DFT (r2SCAN) run on Ca3Tl5 [Cmcm, orthorhombic] finished: average QTAIM atomic volume of Ca = 15.7 Å^3, average QTAIM atomic volume of Tl = 36.3 Å^3
r2SCAN+U run on Cu2NiO4 [C2/c, monoclinic] finished: average QTAIM atomic volume of Cu = 8.6 Å^3, average QTAIM atomic volume of Ni = 8.9 Å^3, average QTAIM atomic volume of O = 10.5 Å^3
r2SCAN+rVV10 run on GeAs2-type SiP2 finished: average QTAIM atomic volume of Si = 9.0 Å^3, average QTAIM atomic volume of P = 26.5 Å^3
DFT (r2SCAN) run on Ru5Rh [Amm2, orthorhombic] finished: average QTAIM atomic volume of Ru = 13.5 Å^3, average QTAIM atomic volume of Rh = 13.8 Å^3
DFT (r2SCAN) run on Ti4MoBi2 [I4/mcm, tetragonal] finished: average QTAIM atomic volume of Ti = 13.0 Å^3, average QTAIM atomic volume of Mo = 23.5 Å^3, average QTAIM atomic volume of Bi = 35.3 Å^3
DFT (r2SCAN) run on Hf2TiNi3 [Pmmn, orthorhombic] finished: average QTAIM atomic volume of Hf = 14.4 Å^3, average QTAIM atomic volume of Ti = 9.7 Å^3, average QTAIM atomic volume of Ni = 17.5 Å^3
DFT (r2SCAN) run on La2Ta2O5Se2 [I4/mmm, tetragonal] finished: average QTAIM atomic volume of La = 18.9 Å^3, average QTAIM atomic volume of Ta = 11.0 Å^3, average QTAIM atomic volume of O = 14.8 Å^3, average QTAIM atomic volume of Se = 28.8 Å^3
DFT (r2SCAN) run on NaPdAlF6 [P-31c, trigonal] finished: average QTAIM atomic volume of Na = 8.4 Å^3, average QTAIM atomic volume of Pd = 15.6 Å^3, average QTAIM atomic volume of Al = 3.0 Å^3, average QTAIM atomic volume of F = 14.4 Å^3
DFT (r2SCAN) run on MoNi9Zn2 [P4/mmm, tetragonal] finished: average QTAIM atomic volume of Mo = 12.6 Å^3, average QTAIM atomic volume of Ni = 11.2 Å^3, average QTAIM atomic volume of Zn = 10.6 Å^3
r2SCAN+rVV10 run on C8H2CrN2O5 [C2/c, monoclinic] finished: average QTAIM atomic volume of Cr = 7.9 Å^3, average QTAIM atomic volume of C = 11.1 Å^3, average QTAIM atomic volume of O = 19.6 Å^3, average QTAIM atomic volume of N = 16.8 Å^3, average QTAIM atomic volume of H = 5.2 Å^3
DFT (r2SCAN) run on Y3Pd4In4 [Immm, orthorhombic] finished: average QTAIM atomic volume of Y = 16.6 Å^3, average QTAIM atomic volume of Pd = 25.1 Å^3, average QTAIM atomic volume of In = 22.2 Å^3
DFT (r2SCAN) run on Ag2HfS3 [C2/m, monoclinic] finished: average QTAIM atomic volume of Ag = 18.7 Å^3, average QTAIM atomic volume of Hf = 12.3 Å^3, average QTAIM atomic volume of S = 23.3 Å^3
DFT (r2SCAN) run on La2MgCoAl [P4/mmm] finished: average QTAIM atomic volume of La = 27.4 Å^3, average QTAIM atomic volume of Mg = 30.6 Å^3, average QTAIM atomic volume of Co = 25.6 Å^3, average QTAIM atomic volume of Al = 22.0 Å^3
DFT (r2SCAN) run on KTa5O13 [Pbcm, orthorhombic] finished: average QTAIM atomic volume of K = 20.1 Å^3, average QTAIM atomic volume of Ta = 9.2 Å^3, average QTAIM atomic volume of O = 14.2 Å^3
r2SCAN+rVV10 run on Ba3Br5Cl [C2/c, monoclinic] finished: average QTAIM atomic volume of Ba = 27.5 Å^3, average QTAIM atomic volume of Br = 39.6 Å^3, average QTAIM atomic volume of Cl = 35.0 Å^3
DFT (r2SCAN) run on Y3Co8Al [R3m, rhombohedral] finished: average QTAIM atomic volume of Y = 14.1 Å^3, average QTAIM atomic volume of Co = 15.2 Å^3, average QTAIM atomic volume of Al = 13.7 Å^3
DFT (r2SCAN) run on SrZn3 [Pmmn, orthorhombic] finished: average QTAIM atomic volume of Sr = 21.9 Å^3, average QTAIM atomic volume of Zn = 22.4 Å^3
r2SCAN+rVV10 run on Sr(XeF2)3(PF6)2 [C2/m] finished: average QTAIM atomic volume of Sr = 15.6 Å^3, average QTAIM atomic volume of P = 2.2 Å^3, average QTAIM atomic volume of Xe = 32.0 Å^3, average QTAIM atomic volume of F = 14.3 Å^3
DFT (r2SCAN) run on LaMgMnGe2 [I-4m2] finished: average QTAIM atomic volume of La = 23.5 Å^3, average QTAIM atomic volume of Mg = 6.1 Å^3, average QTAIM atomic volume of Mn = 17.3 Å^3, average QTAIM atomic volume of Ge = 28.8 Å^3
DFT (r2SCAN) run on LaNiAsO [P4/nmm, tetragonal] finished: average QTAIM atomic volume of La = 19.5 Å^3, average QTAIM atomic volume of Ni = 13.5 Å^3, average QTAIM atomic volume of As = 23.3 Å^3, average QTAIM atomic volume of O = 13.4 Å^3
DFT (r2SCAN) run on AgCrHfS4 [P2/m] finished: average QTAIM atomic volume of Ag = 18.6 Å^3, average QTAIM atomic volume of Cr = 9.7 Å^3, average QTAIM atomic volume of Hf = 12.0 Å^3, average QTAIM atomic volume of S = 25.5 Å^3
DFT (r2SCAN) run on CuIn4 [I4/mmm, tetragonal] finished: average QTAIM atomic volume of Cu = 16.4 Å^3, average QTAIM atomic volume of In = 25.6 Å^3
DFT (r2SCAN) run on Ni12IrPt3 [P4/mmm, tetragonal] finished: average QTAIM atomic volume of Ni = 10.3 Å^3, average QTAIM atomic volume of Ir = 16.2 Å^3, average QTAIM atomic volume of Pt = 16.7 Å^3
DFT (r2SCAN) run on SrCaAl4 [F-43m] finished: average QTAIM atomic volume of Sr = 19.2 Å^3, average QTAIM atomic volume of Ca = 15.0 Å^3, average QTAIM atomic volume of Al = 25.0 Å^3
r2SCAN+rVV10 run on La8As3NS3 [R-3m, rhombohedral] finished: average QTAIM atomic volume of La = 25.5 Å^3, average QTAIM atomic volume of As = 35.0 Å^3, average QTAIM atomic volume of N = 18.2 Å^3, average QTAIM atomic volume of S = 29.6 Å^3
DFT (r2SCAN) run on Mo2Fe5SiB2 [P4/mbm, tetragonal] finished: average QTAIM atomic volume of Mo = 12.9 Å^3, average QTAIM atomic volume of Fe = 10.2 Å^3, average QTAIM atomic volume of Si = 11.2 Å^3, average QTAIM atomic volume of B = 7.7 Å^3
r2SCAN+rVV10 run on RbNaPbSe2 [C2/m] finished: average QTAIM atomic volume of Rb = 31.8 Å^3, average QTAIM atomic volume of Na = 9.4 Å^3, average QTAIM atomic volume of Pb = 35.1 Å^3, average QTAIM atomic volume of Se = 46.2 Å^3
DFT (r2SCAN) run on Y2PtGe6 [Cmce, orthorhombic] finished: average QTAIM atomic volume of Y = 15.7 Å^3, average QTAIM atomic volume of Pt = 23.1 Å^3, average QTAIM atomic volume of Ge = 20.7 Å^3
DFT (r2SCAN) run on CoNi5Pt2 [C2/m, monoclinic] finished: average QTAIM atomic volume of Co = 10.0 Å^3, average QTAIM atomic volume of Ni = 10.4 Å^3, average QTAIM atomic volume of Pt = 16.6 Å^3
DFT (r2SCAN) run on V3W3Al2 [R32, rhombohedral] finished: average QTAIM atomic volume of V = 11.1 Å^3, average QTAIM atomic volume of W = 21.7 Å^3, average QTAIM atomic volume of Al = 8.7 Å^3
DFT (r2SCAN) run on Ca2CuAuN [P2_1/m, monoclinic] finished: average QTAIM atomic volume of Ca = 13.7 Å^3, average QTAIM atomic volume of Cu = 18.4 Å^3, average QTAIM atomic volume of Au = 34.4 Å^3, average QTAIM atomic volume of N = 17.8 Å^3
DFT (r2SCAN) run on TbPdSn [Pnma, orthorhombic] finished: average QTAIM atomic volume of Tb = 17.9 Å^3, average QTAIM atomic volume of Pd = 23.7 Å^3, average QTAIM atomic volume of Sn = 24.7 Å^3